First-principles data

ScInGa2O6 in P-3m1, -1% biaxial strain in the (0001) plane by PET-MAD-S 1.6 (machine-learned potential) -> E(ε) − E(0) 2.361 meV atom⁻¹, average in-plane stress (σ_xx + σ_yy)/2 (tensile > 0) -3.390 GPa
MnCuTe2 in R-3m by PBE -> magnetization M 1.01 μB per atom